Calculated properties

DFT (r2SCAN) gives a Co$_{\mathrm{Si}}$ center in 4H-SiC (4H polytype, hexagonal (h) Si site, charge -2, 3 unpaired electrons) a Co displacement from the ideal lattice site of 0.01 Å.